[RPBE on rescaled r2SCAN geometries] TaN (space group P6̄m2, no. 187), chlorine trapped by the nitrogen vacancy, Cl adjacent to 6 Ta and 8 N (remark: not checked against measurements; the small cell strains the interstitial, raising its energy): binding energy of interstitial chlorine to the vacancy excluding ZPE (positive for attraction) = 7.83 eV, vacancy trap binding energy for the chlorine interstitial (attraction positive, r2SCAN ZPVE included) = 7.83 eV